DFT results

* Nb7O9Ra (space group P4/mmm): r²SCAN formation energy -2.5 eV/atom
* AlCu6Ge (space group Pmm2): r²SCAN formation energy -0.1 eV/atom
* Pb3Sb8 (space group R-3m): DFT-LDA formation energy 0.0 eV/atom
* BCd2Pt6 (space group Fm-3m): r²SCAN formation energy -0.4 eV/atom
* BCuO4Zn2 (space group I-42m): HSE formation energy -1.6 eV/atom
* O6SrTa4 (space group P4/mmm): r²SCAN formation energy -2.7 eV/atom
* Li2SiS3 (space group Cc): r²SCAN+rVV10 formation energy -1.2 eV/atom
* CaPrSi3 (space group P2_1/m): r²SCAN formation energy -0.6 eV/atom
* Se2TeZn3 (space group Imm2): HSE formation energy -0.8 eV/atom
* orthorhombic B2Mo2Ni: r²SCAN formation energy -0.5 eV/atom
* Mo7Nb9 (space group Pm-3m): r²SCAN formation energy -0.1 eV/atom
* AlGaS3 (space group Cc): r²SCAN+rVV10 formation energy -1.0 eV/atom